Calculated properties

orthorhombic BiLuO4 (#65), bands: hse06, direction: fastest, kelvin: 300, field: 300, length: 50 by ensemble Monte Carlo (on r²SCAN's valleys corrected by HSE06) → maximum drift velocity of electrons 2.48 10⁷ cm/s, field at which electrons reach 90% of their maximum velocity 140 kV/cm, fall of the electrons' velocity between the field of its maximum and twice that field 17 %, drift velocity of electrons at 300 kV/cm 2.29 10⁷ cm/s, mean energy of electrons at 300 kV/cm 0.550 eV, mean velocity of electrons over their first 50 nm at 300 kV/cm 2.83 10⁷ cm/s
Sc2O2Se (I4/mmm), temperature: 600, bands: hse06, doping: 21 by Boltzmann transport at a constant relaxation time (r²SCAN's bands fitted to HSE06's, with spin-orbit coupling) → Seebeck coefficient with 10²¹ holes per cm³ at 600 K from the bands alone 113 μV/K, conductivity mass with 10²¹ holes per cm³ at 600 K 0.53 mₑ, complexity factor with 10²¹ holes per cm³ at 600 K 7.8, peak power factor with holes at 600 K for 10 fs 75.6 μW/(cm K²), peak power factor with holes at 600 K for 10 fs along the best axis 111.5 μW/(cm K²), ratio of the best axis's peak power factor with holes at 600 K to the worst axis's at that doping 28.7
rhombohedral CO3Ru (#167) by HSE06+D3 → formation energy -1.05 eV/atom
orthorhombic Al3B16Dy4Mg (#25) by DFT-r2SCAN → resistivity at 300 K of a square wire 8 nm wide in r2SCAN 16.1 μΩ cm